DFT results

| crystal | symmetry | method | mean Bader effective charge Q_B of Pd [e] | mean Bader effective charge Q_B of Au [e] | mean Bader effective charge Q_B of Bi [e] |
|---|---|---|---|---|---|
| Pd₃Au₂Bi₂ | C2/m, no. 12 | r2SCAN meta-GGA | -0.24 | -0.28 | 0.64 |